DFT results

BRu2Si2Y2 in C2/m, chlorine substitutional on boron, 1 out of 4 | r²SCAN+D3(BJ)-ATM | substitution energy: 0.90 eV
intermetallic La2Sc, (110) film, ~10 Å thick, outermost La replaced by Ag | r2SCAN | density of states within about 0.2 eV of the Fermi energy: 1.188 states/eV per atom
CuAu-ordered copper indium disulfide, iron substitutional on copper, 1 out of 8 | PBEsol | total spin moment m_s of the cell: 3.074 Bohr magnetons | maximum local spin moment: 2.555 Bohr magnetons
sodium titanium nickel sulfide (Na2TiNi2S4) in C2/m, (010) surface, 5.2 Å thick film | HSE06 | maximum local spin moment: 1.120 Bohr magnetons